First-principles data

| Formula | Space group | Case | Functional | Remark | Result |
|---|---|---|---|---|---|
| Li2PbF6 | P-31m | - | sX-LDA | - | calculated smallest direct gap 6.290 eV |
| ScInS3 | R3c | - | GGA-PBEsol | - | calculated smallest direct gap 1.789 eV |
| GaIn$_3$Sb$_4$ | I-42m, tetragonal | - | HSE06 hybrid DFT | - | calculated smallest direct gap 0.302 eV |
| NaRbO | R-3m, rhombohedral | - | AM05 | doubtful: it relaxed to a cell whose proportions differ from the given one's by over 8% | calculated smallest direct gap 0.602 eV |
| orthorhombic SiS$_2$ | Ibam, orthorhombic | -1.5% uniaxial strain along [100], other dimensions held | HSE06+D3 | - | calculated smallest direct gap 4.493 eV; strain energy per atom 0.286 meV per atom; stress along the uniaxial loading direction (positive for tension) -0.168 GPa |
| Cd$_3$Mg$_2$S$_4$Se | Imm2, orthorhombic | - | HSE06 hybrid DFT | - | calculated smallest direct gap 2.653 eV |
| CaNa$_2$GeCl$_6$ | R3, rhombohedral | -1.5% biaxial strain in the (0001) plane | DD-PBE0 | - | calculated smallest direct gap 6.331 eV |
| SBr | Aea2 | at 4 GPa | HSE06+D3 | - | calculated smallest direct gap 3.071 eV |
| InNaCs$_2$H$_6$ | Fm-3m, cubic | at 1.5 GPa | GGA-PBEsol | - | calculated smallest direct gap 1.763 eV |
| HfCaNa$_2$Te$_4$ | P2/m, monoclinic | at 4 GPa | WC | doubtful: the gap is so narrow that the bands may be crossed or inverted | calculated smallest direct gap 0.029 eV |
| TiMg$_2$O$_4$ | C2/m, monoclinic | - | CAM-B3LYP | - | calculated smallest direct gap 7.501 eV |
| Na2Al2STeSe2 | C2 | on the lattice of Ag2Al2STeSe2 | r2SCAN meta-GGA | - | calculated smallest direct gap 3.531 eV |
| Zn$_2$Rb$_2$OSe$_2$ | C2/m, monoclinic | -2% uniaxial strain along [100] | HSE06 hybrid DFT | - | calculated smallest direct gap 3.118 eV |
| GaCu$_2$ScO$_4$ | P-3m1, trigonal | - | mBJ | - | calculated smallest direct gap 2.463 eV |
| AlBN$_2$ | P-4m2, tetragonal | - | DD-RSH-CAM | - | calculated smallest direct gap 5.305 eV |
| Cs$_3$PS$_3$ | R3m, rhombohedral | - | DD-r2SCANH | - | calculated smallest direct gap 4.349 eV |
| Ba$_2$P$_2$O$_7$ | C2/m, monoclinic | - | DFT-LDA | - | calculated smallest direct gap 4.769 eV |
| Si$_3$GeTe$_4$I$_4$ | P1, triclinic | -0.75% biaxial strain in the (010) plane | sX-LDA | - | calculated smallest direct gap 1.002 eV |
| In$_2$YSbTe$_6$ | Pm, monoclinic | - | HSE06 hybrid DFT | - | calculated smallest direct gap 1.161 eV |
| AlGa$_2$PAs$_2$ | Cm, monoclinic | - | PBEsol+D3 | - | calculated smallest direct gap 1.278 eV |
| CdB$_2$SiO$_6$ | R-3, rhombohedral | on the lattice of CdB2GeO6 | r2SCAN meta-GGA | - | calculated smallest direct gap 4.612 eV |
| CsK2Rb2F5 | C2/m | -3% uniaxial strain along [001], other dimensions held | SCAN+rVV10 | - | calculated smallest direct gap 6.501 eV |
| SnIn$_2$ZnN$_4$ | I-4, tetragonal | - | HSE06 hybrid DFT | - | calculated smallest direct gap 0.846 eV; reciprocal of the direction-averaged inverse hole effective mass 0.207 m_0 |
| CdBiS2I | C2/m | on the lattice of MgBiS2I | DD-r2SCANH | - | calculated smallest direct gap 2.694 eV |